Q: What does r2SCAN+rVV10 give for cubic Lu2Y6N7 [Fm-3m, no. 225]?
A: The formation energy is -1.9 eV/atom.

Q: What does PBEsol give for a germanium (111) surface strained by −0.5% with CH3 groups on two thirds of its sites and hydrogen on the rest (remark: counted from the hydrogen-terminated face)?
A: The added surface stress is 0.0176 N/m.

Task: estimate the PBE result for the (001) surface of La3Si [I4/mmm].
Answer: surface energy 0.6 J/m2

Task: estimate the PBEsol result for lone Zr in HfO2, 2 nm on 1.3 nm of SiO2.
Answer: equivalent oxide thickness 1.75 nm

Task: estimate the PBEsol result for F on strained Si(111) (ε = +2%).
Answer: grafting energy -0.821 eV per site

Task: estimate the r2SCAN+rVV10 result for tetragonal NaGaSiTe4 [I-4, no. 82].
Answer: density 4.55 g/cm³ and cohesive energy 3.14 eV/atom

Task: estimate the BEEF-vdW result for YNiIn [P-62m].
Answer: net magnetic moment 0.0 μB/atom

Task: estimate the r2SCAN+rVV10 result for monoclinic Cu3TaTeSe2S [Cm, no. 8].
Answer: formation energy -0.5 eV/atom

Q: What does RPBE give for orthorhombic HoIrSi(101) [Pnma, no. 62]?
A: The barrier to splitting adsorbed N2 in RPBE is 0.99 eV, the barrier to splitting gaseous N2 in RPBE is 0.71 eV, the energy of N2's fragments side by side in RPBE is 0.05 eV, the transition-state energy for splitting N2 in RPBE is 0.71 eV and the adsorption energy of whole N2 in RPBE is -0.28 eV.

Task: estimate the a learned potential, harmonic, on a structure that the potential relaxed and DFT didn't result for TlSn2I5 [I4/mcm].
Answer: lowest optical phonon at Γ (negative if imaginary) by a learned potential -22 cm⁻¹, highest phonon at Γ without the LO shift by a learned potential 141 cm⁻¹, lowest phonon among the waves that double the cell (negative if imaginary) by a learned potential -21 cm⁻¹, most imaginary phonon (negative, or 0 if there is none) by a learned potential -22 cm⁻¹ and top of the phonon spectrum by a learned potential 152 cm⁻¹

Q: What does r2SCAN give for Heusler Co2VAl?
A: The energy of the cheapest swap of two unlike atoms is 1.02 eV.

Q: What does HSE06 defect energies in mass-action equilibrium give for magnesium-doped CuAlO2 with a dopant concentration of 10^20.1 cm⁻³, annealed at 500 °C after growth at 650 °C, an anion share of 1, a copper share of 0.5 and a hydrogen partial pressure of 10^−2 bar (remark: hydrogen from H2 or its compound with the anion, whichever gives it the lower chemical potential)?
A: The log10 of the holes per cm³ is 17.28, the log10 of the solubility per cm³ is 18.35 and the supersaturation is 0.467 eV.